Simulation summary

compound & symmetry & system & theory & VBM depth below vacuum [eV] & expt. \\
\hline
BiSb3Te6 & - & isolated sheet & GGA-PBEsol & 5.07 & - \\
Cd2SSe & R-3m & (11-20) surface, 3.9 Å film & r²SCAN & 5.52 & - \\
beta-GaS & P63/mmc & sheet, 1 layer & PBE+D3(BJ) & 6.26 & GaS (P63/mmc): ionisation energy 6.5 eV \\
ScSbSeTe2 & - & isolated sheet & WC & 5.20 & - \\